| Formula | Symmetry | Method | Splitting of the top two valence bands [eV] |
|---|---|---|---|
| GeAs2O7 | P-1 | r²SCAN | 0.01 |
| HoYAc2O6 | P21/c | r²SCAN | 0.00 |
| ZnIn3AsSe4 | P1, no. 1 | r2SCAN+rVV10 | 0.01 |
| Ca3Al2N4 | C2/m, no. 12 | r²SCAN | 0.37 |
| Lu2PoO2 | I4/mmm, no. 139 | r²SCAN | 2.04 |
| NaBiSi2O6 | C2/c, no. 15 | r²SCAN | 0.10 |
| KCeAlS4 | P21/m, no. 11 | r2SCAN+rVV10 | 0.47 |
| TaO(PO4) | P4/n, no. 85 | r²SCAN | 0.00 |
| 4H-AlN | - | r²SCAN | 0.01 |
| CsTaPS6 | P21/c | r2SCAN+rVV10 | 0.00 |
| Rb2NbS3 | P-1, no. 2 | r2SCAN+rVV10 | 1.58 |
| Na4BaSi2Se6 | C2, no. 5 | r2SCAN+rVV10 | 0.22 |